Simulation summary

| Formula | Space group | System | Method | Remark | Result |
|---|---|---|---|---|---|
| Sr-Bi compound Sr₄Bi₃ | I4̄3d, cubic | DFT-r2SCAN optimised crystal structure | LAK | without dispersion, so weakly bound layers or chains may lie too far apart | ρ₀λ figure of merit in the constant-mean-free-path approximation 40.8 ×10⁻¹⁶ Ω m² |
| L10 TiGa | P4/mmm | - | LAK | not checked against measurements | a-axis ρ₀λ figure of merit in the constant-mean-free-path approximation 9.03 ×10⁻¹⁶ Ω m²; ρ₀λ product along c (constant mean free path approximation) 12.5 ×10⁻¹⁶ Ω m²; ρλ averaged over directions at constant λ 9.96 ×10⁻¹⁶ Ω m² |
| tantalum boride (Ta₃B₂) | P4/mbm, tetragonal | - | TASK | not checked against measurements | a-axis ρ₀λ figure of merit in the constant-mean-free-path approximation 18.5 ×10⁻¹⁶ Ω m²; ρ₀λ product along c (constant mean free path approximation) 11.6 ×10⁻¹⁶ Ω m²; ρλ averaged over directions at constant λ 15.5 ×10⁻¹⁶ Ω m² |
| Nb4B3C2 | Cmcm | r2SCAN structure, axes c < a < b | LAK | - | a-axis ρ₀λ figure of merit in the constant-mean-free-path approximation 16.2 ×10⁻¹⁶ Ω m²; ρ₀λ product along b (constant mean free path approximation) 58.9 ×10⁻¹⁶ Ω m²; ρ₀λ product along c (constant mean free path approximation) 15.5 ×10⁻¹⁶ Ω m²; product of bulk resistivity and electron mean free path ρ0λ (constant λ, conductivity averaged over directions) 20.9 ×10⁻¹⁶ Ω m² |
| LuCoGa5 | P4/mmm | r2SCAN structure | DFT (PBEsol) | - | a-axis ρ₀λ figure of merit in the constant-mean-free-path approximation 13.4 ×10⁻¹⁶ Ω m²; ρ₀λ product along c (constant mean free path approximation) 23.7 ×10⁻¹⁶ Ω m²; product of bulk resistivity and electron mean free path ρ0λ (constant λ, conductivity averaged over directions) 15.7 ×10⁻¹⁶ Ω m² |
| C14 Laves phase KAu₂ | - | DFT-r2SCAN optimised crystal structure | hybrid DFT (HSE06) | - | a-axis ρ₀λ figure of merit in the constant-mean-free-path approximation 20.4 ×10⁻¹⁶ Ω m²; ρ₀λ product along c (constant mean free path approximation) 20.6 ×10⁻¹⁶ Ω m²; product of bulk resistivity and electron mean free path ρ0λ (constant λ, conductivity averaged over directions) 20.5 ×10⁻¹⁶ Ω m² |
| Li-Au-Bi compound Li₂AuBi | F4̄3m, cubic | DFT-r2SCAN optimised crystal structure | DFT (r2SCAN) | the lattice has imaginary phonons at 295 K in one or more functionals | ρ₀λ figure of merit in the constant-mean-free-path approximation 39.1 ×10⁻¹⁶ Ω m² |
| Ti2Ag | I4/mmm | r2SCAN structure | LAK | - | a-axis ρ₀λ figure of merit in the constant-mean-free-path approximation 18.2 ×10⁻¹⁶ Ω m²; ρ₀λ product along c (constant mean free path approximation) 11.1 ×10⁻¹⁶ Ω m²; product of bulk resistivity and electron mean free path ρ0λ (constant λ, conductivity averaged over directions) 15.0 ×10⁻¹⁶ Ω m² |
| Li | Im3̄m, cubic | - | hybrid DFT (HSE06) | not checked against measurements | ρ₀λ figure of merit in the constant-mean-free-path approximation 9.67 ×10⁻¹⁶ Ω m² |
| LuRe2 | P63/mmc | r2SCAN structure | hybrid DFT (HSE06) | - | a-axis ρ₀λ figure of merit in the constant-mean-free-path approximation 15.6 ×10⁻¹⁶ Ω m²; ρ₀λ product along c (constant mean free path approximation) 10.9 ×10⁻¹⁶ Ω m²; product of bulk resistivity and electron mean free path ρ0λ (constant λ, conductivity averaged over directions) 13.7 ×10⁻¹⁶ Ω m² |
| La-Au-Cd compound LaAuCd | P6̄2m, hexagonal | DFT-r2SCAN optimised crystal structure | hybrid DFT (HSE06) | - | a-axis ρ₀λ figure of merit in the constant-mean-free-path approximation 19.6 ×10⁻¹⁶ Ω m²; ρ₀λ product along c (constant mean free path approximation) 11.0 ×10⁻¹⁶ Ω m²; product of bulk resistivity and electron mean free path ρ0λ (constant λ, conductivity averaged over directions) 15.5 ×10⁻¹⁶ Ω m² |
| VRh3 | Pm-3m | - | DFT (PBEsol) | not checked against measurements | ρ₀λ figure of merit in the constant-mean-free-path approximation 9.03 ×10⁻¹⁶ Ω m² |
| alpha-ThSi2-type LaSi₂ | - | - | TASK | not checked against measurements | a-axis ρ₀λ figure of merit in the constant-mean-free-path approximation 14.7 ×10⁻¹⁶ Ω m²; ρ₀λ product along c (constant mean free path approximation) 16.2 ×10⁻¹⁶ Ω m²; ρλ averaged over directions at constant λ 15.1 ×10⁻¹⁶ Ω m² |
| fluorite-type PtIn₂ | - | - | TASK | not checked against measurements | ρ₀λ figure of merit in the constant-mean-free-path approximation 9.56 ×10⁻¹⁶ Ω m² |
| BaAu5 | P6/mmm | r2SCAN structure | DFT (PBEsol) | - | a-axis ρ₀λ figure of merit in the constant-mean-free-path approximation 16.5 ×10⁻¹⁶ Ω m²; ρ₀λ product along c (constant mean free path approximation) 9.41 ×10⁻¹⁶ Ω m²; product of bulk resistivity and electron mean free path ρ0λ (constant λ, conductivity averaged over directions) 13.2 ×10⁻¹⁶ Ω m² |
| 1T-Nb₂CS₂ | - | DFT-r2SCAN optimised crystal structure | LAK | without dispersion, so weakly bound layers or chains may lie too far apart | a-axis ρ₀λ figure of merit in the constant-mean-free-path approximation 13.3 ×10⁻¹⁶ Ω m²; ρ₀λ product along c (constant mean free path approximation) 308 ×10⁻¹⁶ Ω m²; product of bulk resistivity and electron mean free path ρ0λ (constant λ, conductivity averaged over directions) 19.5 ×10⁻¹⁶ Ω m² |
| Cu-Al compound Cu₂Al₃ | P3̄m1, trigonal | DFT-r2SCAN optimised crystal structure | DFT (PBEsol) | - | a-axis ρ₀λ figure of merit in the constant-mean-free-path approximation 12.6 ×10⁻¹⁶ Ω m²; ρ₀λ product along c (constant mean free path approximation) 14.4 ×10⁻¹⁶ Ω m²; product of bulk resistivity and electron mean free path ρ0λ (constant λ, conductivity averaged over directions) 13.2 ×10⁻¹⁶ Ω m² |
| Zr₅Sb₃As | P6₃/mcm, hexagonal | DFT-r2SCAN optimised crystal structure | DFT (r2SCAN) | - | a-axis ρ₀λ figure of merit in the constant-mean-free-path approximation 21.9 ×10⁻¹⁶ Ω m²; ρ₀λ product along c (constant mean free path approximation) 13.2 ×10⁻¹⁶ Ω m²; product of bulk resistivity and electron mean free path ρ0λ (constant λ, conductivity averaged over directions) 17.9 ×10⁻¹⁶ Ω m² |
| alpha-WSi₂ | - | - | TASK | not checked against measurements | a-axis ρ₀λ figure of merit in the constant-mean-free-path approximation 57.2 ×10⁻¹⁶ Ω m²; ρ₀λ product along c (constant mean free path approximation) 49.4 ×10⁻¹⁶ Ω m²; ρλ averaged over directions at constant λ 54.4 ×10⁻¹⁶ Ω m² |
| C54-TiSi₂ | - | a < b < c axis setting | LAK | not checked against measurements | a-axis ρ₀λ figure of merit in the constant-mean-free-path approximation 10.7 ×10⁻¹⁶ Ω m²; ρ₀λ product along b (constant mean free path approximation) 12.0 ×10⁻¹⁶ Ω m²; ρ₀λ product along c (constant mean free path approximation) 13.7 ×10⁻¹⁶ Ω m²; ρλ averaged over directions at constant λ 12.0 ×10⁻¹⁶ Ω m² |
| ruthenium phosphide (Ru₂P) | Pnma, orthorhombic | at the r2SCAN equilibrium geometry, lattice constants ordered b < a < c | DFT (PBEsol) | - | a-axis ρ₀λ figure of merit in the constant-mean-free-path approximation 16.6 ×10⁻¹⁶ Ω m²; ρ₀λ product along b (constant mean free path approximation) 19.9 ×10⁻¹⁶ Ω m²; ρ₀λ product along c (constant mean free path approximation) 21.8 ×10⁻¹⁶ Ω m²; product of bulk resistivity and electron mean free path ρ0λ (constant λ, conductivity averaged over directions) 19.2 ×10⁻¹⁶ Ω m² |
| Li2Ta3N5 | C2/m | r2SCAN structure, axes b < c < a | LAK | - | product of bulk resistivity and electron mean free path ρ0λ (constant λ, conductivity averaged over directions) 22.6 ×10⁻¹⁶ Ω m² |
| h-ZrRuP | - | DFT-r2SCAN optimised crystal structure | hybrid DFT (HSE06) | - | a-axis ρ₀λ figure of merit in the constant-mean-free-path approximation 28.1 ×10⁻¹⁶ Ω m²; ρ₀λ product along c (constant mean free path approximation) 11.1 ×10⁻¹⁶ Ω m²; product of bulk resistivity and electron mean free path ρ0λ (constant λ, conductivity averaged over directions) 18.6 ×10⁻¹⁶ Ω m² |
| fcc Cs | - | DFT-r2SCAN optimised crystal structure | DFT (PBEsol) | - | ρ₀λ figure of merit in the constant-mean-free-path approximation 31.9 ×10⁻¹⁶ Ω m² |
| Li2Tl | Cmcm | r2SCAN structure, axes a < c < b | DFT (r2SCAN) | - | a-axis ρ₀λ figure of merit in the constant-mean-free-path approximation 15.0 ×10⁻¹⁶ Ω m²; ρ₀λ product along b (constant mean free path approximation) 19.9 ×10⁻¹⁶ Ω m²; ρ₀λ product along c (constant mean free path approximation) 11.4 ×10⁻¹⁶ Ω m²; product of bulk resistivity and electron mean free path ρ0λ (constant λ, conductivity averaged over directions) 14.6 ×10⁻¹⁶ Ω m² |
| anti-rutile Ti₂N | - | - | DFT (PBEsol) | not checked against measurements | a-axis ρ₀λ figure of merit in the constant-mean-free-path approximation 19.1 ×10⁻¹⁶ Ω m²; ρ₀λ product along c (constant mean free path approximation) 7.46 ×10⁻¹⁶ Ω m²; ρλ averaged over directions at constant λ 12.6 ×10⁻¹⁶ Ω m² |
| Li-Pd compound Li₂Pd | P6/mmm, hexagonal | DFT-r2SCAN optimised crystal structure | hybrid DFT (HSE06) | the lattice has imaginary phonons at 295 K in one or more functionals | a-axis ρ₀λ figure of merit in the constant-mean-free-path approximation 19.4 ×10⁻¹⁶ Ω m²; ρ₀λ product along c (constant mean free path approximation) 7.43 ×10⁻¹⁶ Ω m²; product of bulk resistivity and electron mean free path ρ0λ (constant λ, conductivity averaged over directions) 12.6 ×10⁻¹⁶ Ω m² |
| barium rhodium silicide (BaRh₂Si₂) | P2₁/c, monoclinic | r2SCAN-optimized geometry with lattice parameters b < c < a | DFT (PBEsol) | - | product of bulk resistivity and electron mean free path ρ0λ (constant λ, conductivity averaged over directions) 34.0 ×10⁻¹⁶ Ω m² |
| Ba-Pt compound BaPt₅ | P6/mmm, hexagonal | DFT-r2SCAN optimised crystal structure | DFT (r2SCAN) | - | a-axis ρ₀λ figure of merit in the constant-mean-free-path approximation 17.1 ×10⁻¹⁶ Ω m²; ρ₀λ product along c (constant mean free path approximation) 10.5 ×10⁻¹⁶ Ω m²; product of bulk resistivity and electron mean free path ρ0λ (constant λ, conductivity averaged over directions) 14.2 ×10⁻¹⁶ Ω m² |
| lanthanum hafnium antimonide (La₃HfSb₅) | P6₃/mcm, hexagonal | DFT-r2SCAN optimised crystal structure | r2SCAN+SOC | without dispersion, so weakly bound layers or chains may lie too far apart | a-axis ρ₀λ figure of merit in the constant-mean-free-path approximation 92.0 ×10⁻¹⁶ Ω m²; ρ₀λ product along c (constant mean free path approximation) 21.1 ×10⁻¹⁶ Ω m²; product of bulk resistivity and electron mean free path ρ0λ (constant λ, conductivity averaged over directions) 43.4 ×10⁻¹⁶ Ω m² |
| calcium cobalt silicide (CaCoSi) | P4/nmm, tetragonal | DFT-r2SCAN optimised crystal structure | LAK | without dispersion, so weakly bound layers or chains may lie too far apart | a-axis ρ₀λ figure of merit in the constant-mean-free-path approximation 18.2 ×10⁻¹⁶ Ω m²; ρ₀λ product along c (constant mean free path approximation) 14.4 ×10⁻¹⁶ Ω m²; product of bulk resistivity and electron mean free path ρ0λ (constant λ, conductivity averaged over directions) 16.8 ×10⁻¹⁶ Ω m² |
| Ca-Cu-In compound CaCu₄In | F4̄3m, cubic | - | r2SCAN+SOC | not checked against measurements | ρ₀λ figure of merit in the constant-mean-free-path approximation 11.8 ×10⁻¹⁶ Ω m² |